Calculated properties

crystal & space group & theory & result \\
\hline
Br4 Co1 Rb1 & I4$_1$/amd, No. 141 & r²SCAN+U+rVV10 shifted to the HSE06 gap & refractive index at 589 nm (across c) 2.11; refractive index at 589 nm (along c) 2.55 \\
C$_4$H$_6$CoN$_{14}$ & P$\bar{1}$, No. 2 & r²SCAN+rVV10 shifted to the HSE06 gap & refractive index at 589 nm (at 32° from b) 1.66; refractive index at 589 nm (at 31° from a) 1.85; refractive index at 589 nm (at 27° from c) 2.01 \\
AgHgPuO5 & C2/c & r²SCAN shifted to the HSE06 gap & refractive index at 589 nm (at 28° from c) 2.65; refractive index at 589 nm (along b) 2.84; refractive index at 589 nm (at 50° from a) 3.48 \\
Cs4NpS4 & I-42m & r²SCAN+rVV10 shifted to the HSE06 gap & refractive index at 589 nm (across c) 1.96; refractive index at 589 nm (along c) 1.99 \\
C$_2$H$_5$K$_2$NO$_5$S$_2$ & P2$_1$/c, No. 14 & r²SCAN+rVV10 shifted to the HSE06 gap & refractive index at 589 nm (at 43° from c) 1.63; refractive index at 589 nm (at 37° from a) 1.65; refractive index at 589 nm (along b) 1.75 \\
Ba1 O9 V4 & P2/c, No. 13 & r²SCAN+U shifted to the HSE06 gap & refractive index at 589 nm (at 43° from c) 2.15; refractive index at 589 nm (along b) 2.45; refractive index at 589 nm (at 21° from a) 2.46 \\
Bi1 Ge1 Rb1 S4 & P2$_1$/c, No. 14 & r²SCAN shifted to the HSE06 gap with spin–orbit coupling & refractive index at 589 nm (nearly perpendicular to the ab plane) 2.71; refractive index at 589 nm (along b) 2.95; refractive index at 589 nm (at 9° from a) 2.98 \\
Br6 Pu1 Rb1 Ti1 & Cc, No. 9 & r²SCAN+U+rVV10 shifted to the HSE06 gap & refractive index at 589 nm (along a) 1.54; refractive index at 589 nm (along b) 1.66; refractive index at 589 nm (along c) 1.79 \\